First-principles data

crystal  symmetry  system  functional  remark  result
gaseous CuCp(C2Me2)  -  name: (2-butyne)(cyclopentadienyl)copper  ωB97M-V//ωB97X-D3(BJ)  not checked against measurements; the ion is at best metastable; a dipole-bound anion wouldn't show in this basis  AEA -0.06 eV
IrI3 adsorbed on Si-terminated IrSi(011) (axes b < a < c)  -  -  rev-vdW-DF2  -  d(Ir_ads–Si_surf), shortest 2.38 Å; minimum Ir-Ir bond length between adsorbate and surface 2.66 Å; d(I_ads–Si_surf), shortest 2.68 Å; d(I_ads–Ir_surf), shortest 2.90 Å; maximum Ir-I bond length within the adsorbate 2.83 Å
amorphous InGaZnO4 generated with a cooling rate of 270 K/ps  -  12 O atoms (those within 4 Å of the defect) at an O vacancy (charge 0; the missing O was bonded to 1 In and 2 Zn; nearest metals Zn at 1.7 Å, Zn at 1.7 Å, In at 2.5 Å, Ga at 3.6 Å and Zn at 3.6 Å)  DFT (r2SCAN)  not checked against measurements; a learned potential made the glass  initial-state contribution to the mean oxygen 1s binding-energy shift from the same atoms in the absence of the defect 0.01 eV
one Sn atom on a free-standing pristine TaS2 monolayer with the trigonal prismatic 1H structure  -  as adsorbed  rev-vdW-DF2  -  QTAIM charge of Sn 1.01 e; m_Hirshfeld(Sn) 0.00 Bohr magnetons; net magnetic moment (spin) 0 Bohr magnetons; closest Sn–S distance 2.62 Å; closest Sn–Ta distance 3.30 Å
missing oxygen atom in amorphous In-Ga-Zn oxide with In, Ga and Zn in the atomic ratio 4:1:1  -  number of atoms: 174, sample index: 3  HSE06 (relaxed in HSE06)  a learned potential made the glass; not checked against measurements; the RPA puts such levels lower in energy  +2/0 transition level depth below the conduction band edge, from the global-minimum site of each charge state -0.28 eV
TiAl3  I4/mmm  Ge migration by the vacancy mechanism, on Al's site, paired with a vacancy of Al, rich limits set by the pure elements or spontaneous vacancies, ignoring other compounds  PBEsol on r²SCAN geometries  the same calculation in r2SCAN missed its lab check; an upper bound; diffusion in real samples may be far faster  activation energy of diffusion with equilibrium vacancies, Ti-rich 2.79 eV; activation energy of diffusion with equilibrium vacancies, Al-rich 3.33 eV
a 3-atom Sb cluster on a free monolayer of MoS2, with one top S in 16 missing  -  lowest form found, unreacted with the surface  rev-vdW-DF2  the same calculation in r2SCAN+rVV10 missed its lab check; each separated part has a vacancy of its own; a cluster changed between flat and heaped in this method; the flat form isn't level  −E_form per atom of the adsorbed cluster, relative to isolated adatoms (positive = stable) -0.79 eV; E_(N−1) + E1 − EN (adsorbed clusters and isolated adatom) -0.63 eV
gas-phase dissociation SiH2(nPr)⁺ → SiH(nPr)⁺ + H  -  -  ωB97M-V//ωB97X-D3(BJ)  not checked against measurements  0 K dissociation energy 3.82 eV
GaAs (gallium monoarsenide)  -  Si_As–V_As center, defect charge of 0  DFT (r2SCAN)  -  Bader charge of one Ga atom 4.2 Å from the defect center 0.51 e; Bader charge of one As atom 4.4 Å from the defect center -0.66 e; Bader charge of one As atom 4.5 Å from the defect center -0.66 e; Bader charge of one As atom 5.1 Å from the defect center -0.64 e; Bader charge of one As atom 5.2 Å from the defect center -0.66 e; average Bader charge of 4 As atoms 5.3 Å from the defect center -0.67 e
single gas-phase pair of neutral Ti and Sr atoms  -  lowest state found, E_int/Vnn, with Vnn the nuclear repulsion energy  scalar-relativistic r²SCAN  not checked against measurements; r2SCAN's free Ti atom has a configuration that isn't the lowest in CCSD(T)  screening function χ at an internuclear separation of 0.9 Å 0.0149; screening function χ at an internuclear separation of 1 Å 0.0107; screening function χ at an internuclear separation of 1.1 Å 0.00774; screening function χ at an internuclear separation of 1.2 Å 0.00557; screening function χ at an internuclear separation of 1.3 Å 0.00401; screening function χ at an internuclear separation of 1.4 Å 0.00288
O⁻ + SCl2 dissociation channel of isolated SOCl2⁻  -  -  ωB97M-V//ωB97X-D3(BJ)  not checked against measurements  0 K dissociation energy 5.28 eV
Co-site Ni at the Σ11 symmetric tilt grain boundary with (113) boundary plane and [1-10] tilt axis in fluorite CoSi2  -  one solute per 0.94 nm² of boundary area  RPBE  not checked against measurements; the fracture surfaces are metastable  Δ(2γ_int) per solute atom in the Rice-Wang model, solute at its most stable site on either fracture surface (negative = embrittling) -0.40 eV
first transition state in the aqueous cleavage of the Si-Si bond of Si(OSiH3)(SiH3)(OH)-SiH3 (a cluster model of silicon with oxygen) by HF2⁻  -  3 further explicit waters, etchant at 1 mol/L, associative path; at this point: Si-F forms and 2 H transfers  B3LYP-D4/C-PCM  -  Si–Si distance to the leaving group 2.342 Å; magnitude of the imaginary frequency ν‡ 72 cm-1; bond-forming Si–F distance 2.143 Å; angle between the incoming and leaving groups at the reaction center 77 °
Hf0.5Zr0.5O2:La (6.25 cat%) in the monoclinic P21/c phase with compensating V_O on 1.56% of sites  -  lattice-matched to the polar phase's (001) plane under -3% biaxial strain, own minimum-energy orientation, cation disorder from a single Hf15Zr15La2O63 SQS  r²SCAN+rVV10  not checked against measurements  energy difference from the polar Pca2_1 film, E − E_film(Pca2_1) -1.9 meV per formula unit
an isolated pair of neutral Na and La atoms  -  lowest electronic state found, head-on collision, by centre-of-mass energy  scalar-relativistic Hartree-Fock  not checked against measurements  distance of closest approach at 1000 eV 0.526 Å; distance of closest approach at 3000 eV 0.3526 Å
the reaction CH2NH* → CHNH* + H* on N/Ti-terminated TiN(100)  -  -  harmonic transition-state theory on rev-vdW-DF2  this method missed its lab check on barriers  log₁₀ of the forward rate constant kf (s⁻¹) at 200 °C 0.3; log₁₀ of the forward rate constant kf (s⁻¹) at 300 °C 2.2; log₁₀ of the forward rate constant kf (s⁻¹) at 400 °C 3.6; log10 of the site-normalized backward rate constant in s⁻¹ at unit coverages, 300 °C 8.1; log10 of the reactive sticking coefficient at 300 °C -5.6
O-vacancy defect with NH added, near the a-HfO2/a-InGaZn4O7 heterointerface  -  at a depth of 0.2 Å in amorphous HfO2 from interface 1  hybrid DFT (HSE06)  one site in one model; the passivant doesn't stay bonded at the defect  net spin moment, q = +4 0.00 Bohr magnetons
reaction Ru(C6H6)(chd)* → Ru(cyclo[CCHCHCHCHCH])(chd)* + H* on Ru(0001) precovered with 7.5 O per nm²  -  1.59 nm² cell, chd: 1,3-cyclohexadiene  RPBE//rev-vdW-DF2  the barrier may be too high, as the path starts above the reactants' lowest state; the reactant is unbound in this method, so this means little  forward barrier Ea,fwd, referenced to the adsorbed reactant 0.85 eV
otherwise clean 2×1 Si0.25Ge0.75(001)  -  reaction H* + H* → H2(g) (recombinative desorption) at the two atoms of one dimer (Si-H and Si-H), 2.51 nm² surface cell  transition-state theory on HSE06-D3(BJ)//r²SCAN+rVV10  r2SCAN+rVV10 missed its lab check on barriers; one random arrangement of the alloy  log10 of the rate constant in s⁻¹ at 300 °C -7.1; log10 of the rate constant in s⁻¹ at 400 °C -4.0; log10 of the rate constant in s⁻¹ at 500 °C -1.8
gas-phase dissociative electron attachment e⁻ + AlMe2(SiH3) → AlMe2⁻ + SiH3  -  -  CCSD(T)//ωB97X-D3(BJ)  not checked against measurements  reaction threshold energy from thermochemistry at 0 K 2.06 eV
a free-standing (-111) film of 6 cation layers cut from monoclinic (P21/c) HfO2  -  bare, doped with 1 Ta for Hf and 1 N for O per 44 Å² cell, dopants in the second cation layer  LDA on r²SCAN+rVV10 geometries  not checked against measurements  solution energy (taking up monoclinic TaON and giving off monoclinic HfO2) 0.316 eV per Ta; ΔE_vac(doped) − ΔE_vac(undoped) with ΔE_vac taken as dopant-side face minus far face 0.13 eV
single La interstitial in amorphous SiO2 containing one OH group for every six Si atoms  -  charge 0 e, most stable site in each amorphous cell, cell-averaged  r²SCAN+rVV10 on r²SCAN geometries  not checked against measurements; the glass is a bond-switching model  solution energy referenced to bulk La -1.95 eV; solution energy relative to a free La atom -6.16 eV
4H-SiC  P63mc  O on C's site next to O on C's site, 4H polytype, charge -1, spin 1/2, on the hexagonal site of C and the hexagonal site of C, about C1 symmetry, nucleus: C with 4 Si at 1.87 to 1.94 Å, 1.94 Å from the atom with the most spin  r²SCAN on HSE06 geometries  -  N↑ − N↓ in the atom's Voronoi cell 0.054 electrons
the reaction CH3N* → CH2N* + H* on Mo/N-terminated β-Mo2N(001)  -  -  rev-vdW-DF2  not checked against measurements  reaction energy for separately adsorbed reactants and products -0.19 eV
reaction InF2Br(g) + e⁻ → InF2⁺(g) + Br(g) + 2e⁻  -  -  CCSD(T)//ωB97X-D3(BJ)  not checked against measurements  reaction threshold energy from thermochemistry at 0 K 12.15 eV
clean α-Al2O3(0001) slab  -  C atom (bonded to 3 H and C; one of 4 alike) of intact adsorbed Si(OEt)4, surface coverage 0.73 nm⁻²  r²SCAN+rVV10  -  d(C–H) 1.09 Å; d_C-C 1.51 Å; height relative to the topmost heavy atom of the surface before adsorption 6.8 Å
SiH3SiHSiH3 on a NiSi(010) surface terminated by both Ni and Si atoms (indexed with b < a < c)  -  -  rev-vdW-DF2  this method missed its lab check; the surface itself rearranges; a bond is so stretched that an adsorbate may be little more than its pieces; some starts fell apart, so it may be short-lived  E_f (vs. SiH4(g), H2(g)) -1.92 eV
a-HfO2 (6.7 OH/nm²)  -  reaction [C11H19O2]* + HfCl4 → Cl* + [C11H19O2]HfCl3* at a full inhibitor layer of 2,2,6,6-tetramethyl-3,5-heptanedione (enol) (bound by Hthd + OH* → C11H19O2* + H2O; 1.7 per nm²), 1.19 nm² supercell, gas pressure 10 Pa  transition-state theory on ωB97M-V//r²SCAN+rVV10  not checked against measurements; an unconfirmed saddle; one patch of a glass that a learned potential made; with estimated vibrations  log10 of the first-order rate constant for reaction of the adsorbed species, in s⁻¹, at 250 °C 12.4; log10 of the forward rate per site in s⁻¹ at 250 °C, ignoring the reverse reaction 3.8
Σ33 (225)[1-10] symmetric tilt grain boundary in diamond-cubic Si  -  -  DFT (r2SCAN)  not checked against measurements  work of separation of the interface 2.56 J/m^2
bare Cu(111) surface  -  adsorbed product of the step MoCl5 → MoCl4* + Cl*, surface coverage 1.14 nm⁻²  r²SCAN on r²SCAN+rVV10 geometries  the product may have lower forms  work function (WF) of the surface with the adsorbed species 5.08 eV
gaseous HfEt(NMe2)3⁻  -  doublet, anion of: tris(dimethylamido)(ethyl)hafnium  ωB97X-D3(BJ)  the ion is at best metastable  zero-point vibrational energy 8.334 eV
a-SiO2 with 4.1 OH/nm²  -  etch step (*O)2SiF2 + HF(g) + H2O(g) → (*O)SiF3 + *OH + H2O(g) (HF breaking the Si-O back bond, with H2O as the proton's relay), initial bond lengths at one Si site: Si–F 1.58 and 1.58 Å, Si–O 1.59 and 1.61 Å, cell area 1.45 nm²  ωB97M-V//r²SCAN+rVV10 with a CCSD(T) cluster correction  not checked against measurements; one patch of a glass that a learned potential made; one site of one small amorphous model; the reference surface relaxed to a lower form; the surface is metastable, as it has a lower form  E_ads of both molecules together before reaction (negative if bound) -1.13 eV; overall reaction energy, separated reactants to separated products -0.31 eV; energy of reaction from the isolated reactants to the adsorbed products, without desorption -0.98 eV